Computed values

Q: What does r2SCAN+rVV10 shifted to the HSE06 gap give for CsCaNpBr6 (P-31c, No. 163)?
A: The onset of direct absorption at 1 per μm is 5.04 eV, the theoretical onset above band gap is 1.24 eV, the onset of direct absorption at 10 per μm is 5.17 eV, the direct absorption at 589 nm is 0.00 per μm and the efficiency of an ideal solar cell 0.5 μm thick by direct absorption is 0.1 %.

Task: estimate the r2SCAN shifted to the HSE06 gap result for FeGa2Se3S (P1, No. 1).
Answer: onset of direct absorption at 1 per μm 2.81 eV, theoretical onset above band gap 0.17 eV, onset of direct absorption at 10 per μm 4.01 eV, direct absorption at 589 nm 0.00 per μm and efficiency of an ideal solar cell 0.5 μm thick by direct absorption 5.9 %